First-principles data

crystal	system	theory	remark	segregation energy relative to a substitutional site in bulk TiSi2 (negative = favorable segregation) [eV]
As on the Si site at the (011) twin boundary in C54 TiSi2	substitution at the Si position 2.0 Å out of the GB plane, 1 solute/1.13 nm², a-axis shortest, c-axis longest	DFT-r2SCAN	not checked against measurements	-0.01
Cl substituting for Ti at the metastable form of the coincidence interface of C54 TiSi2(001) with N-terminated TiN(111)	substituting for Ti 1.4 Å from the interface plane, one solute atom per 1.38 nm², matched at 7:19 surface cells, rotated by 4.2°, TiN strained by -3.1% and -3.6%, with a the shortest axis and c the longest	DFT-r2SCAN	not checked against measurements; an idealized interface, with no sites tried inside the TiN; the clean interface may be only metastable	-2.44